According to GGA-PBEsol, LuVPO [Pmma] (on the lattice of LuVAsO) has a polycrystalline shear modulus in the Voigt-Reuss-Hill approximation of 25.28 GPa, a Young's modulus (Voigt–Reuss–Hill average) of 68.98 GPa, a largest on-site spin moment of 1.745 Bohr magnetons, a Poisson's ratio (Voigt–Reuss–Hill average) of 0.364, an isotropic aggregate V_P of 4.243 km s⁻¹ and a S-wave velocity of the polycrystalline material of 1.959 km s⁻¹.
According to PET-OMAD-S (machine-learned potential), orthorhombic Cd3STe2 [Imm2, No. 44] has a polycrystalline shear modulus in the Voigt-Reuss-Hill approximation of 14.68 GPa, a Young's modulus (Voigt–Reuss–Hill average) of 39.74 GPa, a Poisson's ratio (Voigt–Reuss–Hill average) of 0.354, an isotropic aggregate V_P of 3.395 km s⁻¹, a S-wave velocity of the polycrystalline material of 1.616 km s⁻¹ and a Debye temperature from elastic constants of 172.7 K.
According to GGA-PBEsol, trigonal GaAl3N2P2 [P3m1, No. 156] has a polycrystalline shear modulus in the Voigt-Reuss-Hill approximation of 51.05 GPa, a Young's modulus (Voigt–Reuss–Hill average) of 133.3 GPa, a c11 of 177.2 GPa, a c12 of 72.25 GPa, a c13 of 75.45 GPa and a c33 of 234.4 GPa.
At the EAM (force field) level, monoclinic Pt-Au-Ag compound Pt4Au2Ag3 [C2/m, No. 12] shows a polycrystalline shear modulus in the Voigt-Reuss-Hill approximation of 47.27 GPa, a Young's modulus (Voigt–Reuss–Hill average) of 131.4 GPa, a Poisson's ratio (Voigt–Reuss–Hill average) of 0.390, an isotropic aggregate V_P of 3.846 km s⁻¹, a S-wave velocity of the polycrystalline material of 1.633 km s⁻¹ and a Debye temperature from elastic constants of 220.0 K.